Computed values

Ni9Sb2As (space group P4/mmm) / r2SCAN meta-GGA / bulk modulus 186 GPa